DFT results

We ran rev-vdW-DF2 on out-diffusion of fluorine at the Al-terminated (001) surface of θ-CuAl2 (9.6 F/nm² adlayer (7/cell), weakest-bound atom, 2.15–5 Å deep → subsurface ≤ 2.15 Å deep, most stable site of each range, rest on the surface) (remark: not checked against measurements; the layer reconstructs the surface, and other reconstructions may be lower; a whole plane shifted sideways, so it may depend on the slab's size; the saddle leads to a state with a displaced host atom) and found that its overall energy barrier without zero-point correction is 0.44 eV and its ZPE(TS) − ZPE(IS) is -0.01 eV.